Computed values

## RbScO2 (No. 19)
DFT (r2SCAN) results
B0: 46 GPa

## HfZrN (P3m1)
DFT (r2SCAN) results
volumetric mass density: 9.85 g cm⁻³
energy relative to competing phases: 20 meV/atom
cohesive energy Ec: 6.96 eV per atom
Fermi-level density of states: 0.82 per eV per atom

## Ir5Ge2B (No. 140)
DFT (r2SCAN) results
average volume per atom: 13.7 Å³/atom

## CuMnTeO6 (No. 102)
r2SCAN+U results
volumetric mass density: 6.07 g cm⁻³
energy relative to competing phases: -9 meV/atom
Fermi-level density of states: 0.16 per eV per atom